Computed values

Formula	Symmetry	System	Functional	Remark	Diffusion barrier at -1.5% volume change under isotropic (hydrostatic) strain [eV]	Diffusion barrier at +1.5% volume change under isotropic (hydrostatic) strain [eV]	Diffusion barrier with -2% equibiaxial strain applied in the (001) plane (most favourable orientation) [eV]	Diffusion barrier with +2% equibiaxial strain applied in the (001) plane (most favourable orientation) [eV]	Minimum hopping barrier among orientations at ε = -1% under uniaxial stress σ ∥ [110] [eV]	Minimum hopping barrier among orientations at ε = +1% under uniaxial stress σ ∥ [110] [eV]
cubic Sc2O3	Ia-3	Ga migration by the vacancy mechanism, path: the lowest for long-range travel, on Sc's site, paired with a vacancy of Sc, charge -3	r2SCAN	a rival form or path lies close; not checked against measurements	2.194	2.273	1.997	2.176	2.165	2.222
cubic CaF2	-	vacancy-mediated Be diffusion on the Ca sublattice, path: the lowest for long-range travel, charge -2	r2SCAN	a rival form or path lies close; not checked against measurements	1.768	1.625	1.602	1.433	1.665	1.657